Formula  Symmetry  Method  Result
ZrSn$_{3}$F$_{10}$  No. 63  r2SCAN meta-GGA  first-neighbor distance r(Zr–F) 1.99 Å; first-neighbor distance r(Sn–F) 2.23 Å
CoNi$_{6}$Pt  No. 187  r2SCAN meta-GGA  first-neighbor distance r(Ni–Ni) 2.45 Å; first-neighbor distance r(Co–Ni) 2.51 Å; first-neighbor distance r(Ni–Pt) 2.52 Å
Y3Ni6Sn5  Immm  r2SCAN meta-GGA  first-neighbor distance r(Ni–Sn) 2.53 Å; first-neighbor distance r(Y–Ni) 2.90 Å
PbNi2ScO6  R3  r²SCAN+U  first-neighbor distance r(Ni–O) 2.00 Å; first-neighbor distance r(Sc–O) 2.07 Å; first-neighbor distance r(Pb–O) 2.13 Å
RhPd$_{2}$Ga$_{3}$  No. 123  r2SCAN meta-GGA  first-neighbor distance r(Rh–Ga) 2.61 Å; first-neighbor distance r(Pd–Ga) 2.65 Å
BaSrZnSe$_{3}$  No. 62  r²SCAN+rVV10  first-neighbor distance r(Zn–Se) 2.44 Å; first-neighbor distance r(Sr–Se) 3.04 Å; first-neighbor distance r(Ba–Se) 3.28 Å
Sr5Pd2Ag  I4/mcm  r2SCAN meta-GGA  first-neighbor distance r(Pd–Pd) 2.84 Å; first-neighbor distance r(Sr–Pd) 3.22 Å; first-neighbor distance r(Sr–Ag) 3.54 Å
CuAl  No. 59  r2SCAN meta-GGA  first-neighbor distance r(Cu–Al) 2.56 Å
Rb$_{4}$ScU$_{3}$S$_{8}$  No. 166  r²SCAN+rVV10  first-neighbor distance r(Sc–S) 2.68 Å; first-neighbor distance r(U–S) 2.80 Å; first-neighbor distance r(Rb–S) 3.27 Å
Sr$_{2}$Ir$_{4}$Sn$_{3}$Bi  No. 115  r2SCAN meta-GGA  first-neighbor distance r(Ir–Sn) 2.63 Å; first-neighbor distance r(Ir–Bi) 2.70 Å; first-neighbor distance r(Sr–Sn) 3.47 Å
PdTiSe4  P2/m  r²SCAN+rVV10  first-neighbor distance r(Pd–Se) 2.52 Å; first-neighbor distance r(Ti–Se) 2.54 Å
TaMnSi  No. 62  r2SCAN meta-GGA  first-neighbor distance r(Mn–Si) 2.36 Å; first-neighbor distance r(Ta–Si) 2.61 Å
SrMg3SiN4  I41/a  r2SCAN meta-GGA  first-neighbor distance r(Si–N) 1.76 Å; first-neighbor distance r(Mg–N) 2.00 Å; first-neighbor distance r(Sr–N) 2.64 Å
ZrFe4B  P6/mmm  r2SCAN meta-GGA  first-neighbor distance r(Fe–B) 2.08 Å; first-neighbor distance r(Fe–Fe) 2.45 Å; first-neighbor distance r(Zr–B) 2.84 Å; first-neighbor distance r(Zr–Fe) 2.84 Å
Cu$_{3}$MnSe$_{2}$S$_{2}$  No. 5  r2SCAN meta-GGA  first-neighbor distance r(Cu–S) 2.25 Å; first-neighbor distance r(Mn–S) 2.28 Å; first-neighbor distance r(Cu–Se) 2.39 Å
LaCu$_{3}$Ge  No. 63  r2SCAN meta-GGA  first-neighbor distance r(Cu–Ge) 2.43 Å; first-neighbor distance r(La–Ge) 3.18 Å